Simulation summary

Formula & Symmetry & System & Method & Result \\
\hline
AsCuNa2 & Cmcm & +2% uniaxial strain parallel to [001] & HSE06 & lattice parameter a 8.826 angstrom; length of lattice vector b 7.121 angstrom; lattice constant c 5.445 angstrom; mass density 3.579 g/cc; average nearest-neighbor distance 2.672 angstrom; shortest center-to-vertex distance in the As coordination polyhedron 2.338 angstrom \\
AsB2P & P-4m2 & under 16 GPa pressure & r2SCAN+D3(BJ)-ATM & atomic volume 11 Å³ per atom \\
NbVW2Zr2 & C2/m & - & PET-OMAD-S (machine-learned potential) & atomic volume 18 Å³ per atom \\
AsNiSc & F-43m & -1.5% biaxial strain parallel to (001), zero out-of-plane strain & r2SCAN & average nearest-neighbor distance 2.486 angstrom; shortest center-to-vertex distance in the As coordination polyhedron 2.486 angstrom; maximum first-shell bond length around arsenic 2.486 angstrom \\